- LaAgAl3 (space group I4mm, no. 107): r²SCAN phonon-limited resistivity at room temperature along the most conductive direction (r2SCAN) 16.15 μΩ-cm, resistivity ratio of the least conductive to the most conductive direction at the r2SCAN level 1.54, ρph(77 K) from Ziman's formula with r2SCAN 2.96 μΩ-cm, r2SCAN relative temperature coefficient of the electron-phonon resistivity, d(ln ρ)/dT, at room temperature 0.37 % per K, electron transport lifetime τtr at room temperature (Drude model, r2SCAN) 16.6 fs, r2SCAN plasma frequency 4.01 eV
- Sc2SnC MAX phase: r²SCAN phonon-limited resistivity at room temperature along the most conductive direction (r2SCAN) 24.76 μΩ-cm, resistivity ratio of the least conductive to the most conductive direction at the r2SCAN level 10.05, resistivity due to phonon scattering at 77 K, calculated with Ziman's formula 6.91 μΩ-cm, r2SCAN relative temperature coefficient of the electron-phonon resistivity, d(ln ρ)/dT, at room temperature 0.36 % per K, electron transport lifetime τtr at room temperature (Drude model, r2SCAN) 6.3 fs, r2SCAN plasma frequency 4.68 eV
- Ra2IrH4 (space group I4/mmm, no. 139): r²SCAN phonon-limited resistivity at room temperature along the most conductive direction (r2SCAN) 11.62 μΩ-cm, resistivity ratio of the least conductive to the most conductive direction at the r2SCAN level 7.19, ρph(77 K) from Ziman's formula with r2SCAN 3.26 μΩ-cm, r2SCAN relative temperature coefficient of the electron-phonon resistivity, d(ln ρ)/dT, at room temperature 0.383 % per K, electron transport lifetime τtr at room temperature (Drude model, r2SCAN) 30.1 fs, r2SCAN plasma frequency 3.16 eV
- CaZnSi (space group P63/mmc): r²SCAN phonon-limited resistivity at room temperature along the most conductive direction (r2SCAN) 67.25 μΩ-cm, resistivity ratio of the least conductive to the most conductive direction at the r2SCAN level 1.88, ρph(77 K) from Ziman's formula with r2SCAN 10.64 μΩ-cm, phonon-limited TCR at room temperature 0.37 % per K, electron transport lifetime τtr at room temperature (Drude model, r2SCAN) 27.3 fs, r2SCAN plasma frequency 1.50 eV
- YbInGa (space group P63mc, no. 186): r²SCAN phonon-limited resistivity at room temperature along the most conductive direction (r2SCAN) 16.03 μΩ-cm, resistivity ratio of the least conductive to the most conductive direction at the r2SCAN level 2.51, ρph(77 K) from Ziman's formula with r2SCAN 3.82 μΩ-cm, r2SCAN relative temperature coefficient of the electron-phonon resistivity, d(ln ρ)/dT, at room temperature 0.349 % per K, electron transport lifetime τtr at room temperature (Drude model, r2SCAN) 51.1 fs, r2SCAN plasma frequency 2.18 eV
- ZrTaNi6 (space group P-6m2, no. 187): r²SCAN phonon-limited resistivity at room temperature along the most conductive direction (r2SCAN) 16.64 μΩ-cm, resistivity ratio of the least conductive to the most conductive direction at the r2SCAN level 1.91, ρph(77 K) from Ziman's formula with r2SCAN 3.28 μΩ-cm, r2SCAN relative temperature coefficient of the electron-phonon resistivity, d(ln ρ)/dT, at room temperature 0.371 % per K, electron momentum relaxation time at room temperature (Drude model) 20.7 fs, r2SCAN plasma frequency 3.11 eV
- half-Heusler ZrNiBi: r²SCAN phonon-limited resistivity at room temperature along the most conductive direction (r2SCAN) 51.97 μΩ-cm, resistivity ratio of the least conductive to the most conductive direction at the r2SCAN level 1, resistivity due to phonon scattering at 77 K, calculated with Ziman's formula 10.26 μΩ-cm, r2SCAN relative temperature coefficient of the electron-phonon resistivity, d(ln ρ)/dT, at room temperature 0.35 % per K, electron transport lifetime τtr at room temperature (Drude model, r2SCAN) 5.2 fs, r2SCAN plasma frequency 4.25 eV
- perovskite-type ScRh3B: r²SCAN phonon-limited resistivity at room temperature along the most conductive direction (r2SCAN) 27.82 μΩ-cm, resistivity ratio of the least conductive to the most conductive direction at the r2SCAN level 1, ρph(77 K) from Ziman's formula with r2SCAN 4.50 μΩ-cm, phonon-limited TCR at room temperature 0.37 % per K, electron transport lifetime τtr at room temperature (Drude model, r2SCAN) 12.7 fs, r2SCAN plasma frequency 3.72 eV
- NbBeB (space group P63/mmc): r²SCAN phonon-limited resistivity at room temperature along the most conductive direction (r2SCAN) 10.89 μΩ-cm, resistivity ratio of the least conductive to the most conductive direction at the r2SCAN level 1.04, ρph(77 K) from Ziman's formula with r2SCAN 0.76 μΩ-cm, phonon-limited TCR at room temperature 0.482 % per K, electron transport lifetime τtr at room temperature (Drude model, r2SCAN) 51.1 fs, r2SCAN plasma frequency 2.93 eV
- Y2B3H (space group R-3m, no. 166): r²SCAN phonon-limited resistivity at room temperature along the most conductive direction (r2SCAN) 22.43 μΩ-cm, resistivity ratio of the least conductive to the most conductive direction at the r2SCAN level 1.26, ρph(77 K) from Ziman's formula with r2SCAN 2.08 μΩ-cm, phonon-limited TCR at room temperature 0.457 % per K, electron transport lifetime τtr at room temperature (Drude model, r2SCAN) 10.9 fs, r2SCAN plasma frequency 4.31 eV
- V2GeC (space group P63/mmc, no. 194): r²SCAN phonon-limited resistivity at room temperature along the most conductive direction (r2SCAN) 28.36 μΩ-cm, resistivity ratio of the least conductive to the most conductive direction at the r2SCAN level 1.09, ρph(77 K) from Ziman's formula with r2SCAN 2.38 μΩ-cm, r2SCAN relative temperature coefficient of the electron-phonon resistivity, d(ln ρ)/dT, at room temperature 0.45 % per K, electron transport lifetime τtr at room temperature (Drude model, r2SCAN) 9.6 fs, r2SCAN plasma frequency 4.17 eV
- YZnGa (space group P63mc, no. 186): r²SCAN phonon-limited resistivity at room temperature along the most conductive direction (r2SCAN) 14.68 μΩ-cm, resistivity ratio of the least conductive to the most conductive direction at the r2SCAN level 3.88, ρph(77 K) from Ziman's formula with r2SCAN 3.08 μΩ-cm, phonon-limited TCR at room temperature 0.36 % per K, electron transport lifetime τtr at room temperature (Drude model, r2SCAN) 41.2 fs, r2SCAN plasma frequency 2.47 eV
- B1 ScSe: r²SCAN phonon-limited resistivity at room temperature along the most conductive direction (r2SCAN) 66.51 μΩ-cm, resistivity ratio of the least conductive to the most conductive direction at the r2SCAN level 1, ρph(77 K) from Ziman's formula with r2SCAN 14.53 μΩ-cm, r2SCAN relative temperature coefficient of the electron-phonon resistivity, d(ln ρ)/dT, at room temperature 0.342 % per K, electron transport lifetime τtr at room temperature (Drude model, r2SCAN) 2.0 fs, r2SCAN plasma frequency 6.01 eV
- rock-salt LaS: r²SCAN phonon-limited resistivity at room temperature along the most conductive direction (r2SCAN) 17.19 μΩ-cm, resistivity ratio of the least conductive to the most conductive direction at the r2SCAN level 1, ρph(77 K) from Ziman's formula with r2SCAN 3.02 μΩ-cm, r2SCAN relative temperature coefficient of the electron-phonon resistivity, d(ln ρ)/dT, at room temperature 0.36 % per K, electron transport lifetime τtr at room temperature (Drude model, r2SCAN) 8.4 fs, r2SCAN plasma frequency 5.82 eV
- NbTc2Sb (space group Fm-3m): r²SCAN phonon-limited resistivity at room temperature along the most conductive direction (r2SCAN) 29.05 μΩ-cm, resistivity ratio of the least conductive to the most conductive direction at the r2SCAN level 1, ρph(77 K) from Ziman's formula with r2SCAN 3.91 μΩ-cm, r2SCAN relative temperature coefficient of the electron-phonon resistivity, d(ln ρ)/dT, at room temperature 0.37 % per K, electron transport lifetime τtr at room temperature (Drude model, r2SCAN) 29.8 fs, r2SCAN plasma frequency 2.38 eV
- Li3Pd4Pb (space group I4/mmm, no. 139): r²SCAN phonon-limited resistivity at room temperature along the most conductive direction (r2SCAN) 9.47 μΩ-cm
- gamma-TiAl: r²SCAN phonon-limited resistivity at room temperature along the most conductive direction (r2SCAN) 14.38 μΩ-cm, resistivity ratio of the least conductive to the most conductive direction at the r2SCAN level 1.82, ρph(77 K) from Ziman's formula with r2SCAN 1.94 μΩ-cm, r2SCAN relative temperature coefficient of the electron-phonon resistivity, d(ln ρ)/dT, at room temperature 0.386 % per K, electron transport lifetime τtr at room temperature (Drude model, r2SCAN) 11.5 fs, r2SCAN plasma frequency 5.02 eV
- PdAl5 (space group I4/mcm, no. 140): r²SCAN phonon-limited resistivity at room temperature along the most conductive direction (r2SCAN) 9.72 μΩ-cm, resistivity ratio of the least conductive to the most conductive direction at the r2SCAN level 2.55, resistivity due to phonon scattering at 77 K, calculated with Ziman's formula 1.95 μΩ-cm, r2SCAN relative temperature coefficient of the electron-phonon resistivity, d(ln ρ)/dT, at room temperature 0.386 % per K, electron transport lifetime τtr at room temperature (Drude model, r2SCAN) 14.8 fs, r2SCAN plasma frequency 4.50 eV
- Li5Ga4 (space group P-3m1, no. 164): r²SCAN phonon-limited resistivity at room temperature along the most conductive direction (r2SCAN) 12.66 μΩ-cm, resistivity ratio of the least conductive to the most conductive direction at the r2SCAN level 1.04, ρph(77 K) from Ziman's formula with r2SCAN 1.80 μΩ-cm, r2SCAN relative temperature coefficient of the electron-phonon resistivity, d(ln ρ)/dT, at room temperature 0.38 % per K, electron transport lifetime τtr at room temperature (Drude model, r2SCAN) 16.1 fs, r2SCAN plasma frequency 4.85 eV
- ScVB4 (space group P6/mmm): r²SCAN phonon-limited resistivity at room temperature along the most conductive direction (r2SCAN) 8.95 μΩ-cm
- SrRuP (space group P4/nmm, no. 129): r²SCAN phonon-limited resistivity at room temperature along the most conductive direction (r2SCAN) 27.64 μΩ-cm
- SrRhGeH (space group P4/nmm, no. 129): r²SCAN phonon-limited resistivity at room temperature along the most conductive direction (r2SCAN) 23.32 μΩ-cm, resistivity ratio of the least conductive to the most conductive direction at the r2SCAN level 2.22, ρph(77 K) from Ziman's formula with r2SCAN 4.68 μΩ-cm, r2SCAN relative temperature coefficient of the electron-phonon resistivity, d(ln ρ)/dT, at room temperature 0.37 % per K, electron momentum relaxation time at room temperature (Drude model) 23.3 fs, r2SCAN plasma frequency 2.71 eV
- LuOs2Si2 (space group I4/mmm, no. 139): r²SCAN phonon-limited resistivity at room temperature along the most conductive direction (r2SCAN) 17.72 μΩ-cm, resistivity ratio of the least conductive to the most conductive direction at the r2SCAN level 1.23, ρph(77 K) from Ziman's formula with r2SCAN 3.47 μΩ-cm, r2SCAN relative temperature coefficient of the electron-phonon resistivity, d(ln ρ)/dT, at room temperature 0.368 % per K, electron transport lifetime τtr at room temperature (Drude model, r2SCAN) 10.7 fs, r2SCAN plasma frequency 4.77 eV
- Heusler ScCu2Ga: r²SCAN phonon-limited resistivity at room temperature along the most conductive direction (r2SCAN) 17.49 μΩ-cm, resistivity ratio of the least conductive to the most conductive direction at the r2SCAN level 1, ρph(77 K) from Ziman's formula with r2SCAN 3.24 μΩ-cm, phonon-limited TCR at room temperature 0.355 % per K, electron transport lifetime τtr at room temperature (Drude model, r2SCAN) 10.7 fs, r2SCAN plasma frequency 5.10 eV
- MgRh4Al3 (space group P4/mmm, no. 123): r²SCAN phonon-limited resistivity at room temperature along the most conductive direction (r2SCAN) 2.70 μΩ-cm, resistivity ratio of the least conductive to the most conductive direction at the r2SCAN level 1.05, ρph(77 K) from Ziman's formula with r2SCAN 0.30 μΩ-cm, r2SCAN relative temperature coefficient of the electron-phonon resistivity, d(ln ρ)/dT, at room temperature 0.397 % per K, electron transport lifetime τtr at room temperature (Drude model, r2SCAN) 72.0 fs, r2SCAN plasma frequency 4.98 eV
- YMgAl (space group P-62m, no. 189): r²SCAN phonon-limited resistivity at room temperature along the most conductive direction (r2SCAN) 21.00 μΩ-cm, resistivity ratio of the least conductive to the most conductive direction at the r2SCAN level 2.61, ρph(77 K) from Ziman's formula with r2SCAN 5.19 μΩ-cm, phonon-limited TCR at room temperature 0.371 % per K, electron transport lifetime τtr at room temperature (Drude model, r2SCAN) 41.7 fs, r2SCAN plasma frequency 1.81 eV
- Rh2As (space group Fm-3m, no. 225): r²SCAN phonon-limited resistivity at room temperature along the most conductive direction (r2SCAN) 4.54 μΩ-cm, resistivity ratio of the least conductive to the most conductive direction at the r2SCAN level 1, resistivity due to phonon scattering at 77 K, calculated with Ziman's formula 0.69 μΩ-cm, r2SCAN relative temperature coefficient of the electron-phonon resistivity, d(ln ρ)/dT, at room temperature 0.36 % per K, electron transport lifetime τtr at room temperature (Drude model, r2SCAN) 27.1 fs, r2SCAN plasma frequency 6.31 eV
- L12 TaIr3 (space group Pm-3m): r²SCAN phonon-limited resistivity at room temperature along the most conductive direction (r2SCAN) 7.75 μΩ-cm
- YThSb2 (space group R-3m): r²SCAN phonon-limited resistivity at room temperature along the most conductive direction (r2SCAN) 18.33 μΩ-cm, resistivity ratio of the least conductive to the most conductive direction at the r2SCAN level 1.18, ρph(77 K) from Ziman's formula with r2SCAN 3.92 μΩ-cm, r2SCAN relative temperature coefficient of the electron-phonon resistivity, d(ln ρ)/dT, at room temperature 0.35 % per K, electron momentum relaxation time at room temperature (Drude model) 14.2 fs, r2SCAN plasma frequency 4.11 eV
- Ti3Co3B2P (space group P-62m, no. 189): r²SCAN phonon-limited resistivity at room temperature along the most conductive direction (r2SCAN) 9.57 μΩ-cm, resistivity ratio of the least conductive to the most conductive direction at the r2SCAN level 18.06, ρph(77 K) from Ziman's formula with r2SCAN 2.53 μΩ-cm, phonon-limited TCR at room temperature 0.41 % per K, electron transport lifetime τtr at room temperature (Drude model, r2SCAN) 22.5 fs, r2SCAN plasma frequency 2.90 eV
- Zr2Be2SiB (space group Pmmn, no. 59): r²SCAN phonon-limited resistivity at room temperature along the most conductive direction (r2SCAN) 11.81 μΩ-cm, resistivity ratio of the least conductive to the most conductive direction at the r2SCAN level 1.29, ρph(77 K) from Ziman's formula with r2SCAN 1.10 μΩ-cm, phonon-limited TCR at room temperature 0.444 % per K, electron transport lifetime τtr at room temperature (Drude model, r2SCAN) 16.9 fs, r2SCAN plasma frequency 4.60 eV
- LaPd2P2 (space group I4/mmm, no. 139): r²SCAN phonon-limited resistivity at room temperature along the most conductive direction (r2SCAN) 21.68 μΩ-cm, resistivity ratio of the least conductive to the most conductive direction at the r2SCAN level 1.6, ρph(77 K) from Ziman's formula with r2SCAN 5.19 μΩ-cm, r2SCAN relative temperature coefficient of the electron-phonon resistivity, d(ln ρ)/dT, at room temperature 0.358 % per K, electron momentum relaxation time at room temperature (Drude model) 9.2 fs, r2SCAN plasma frequency 4.28 eV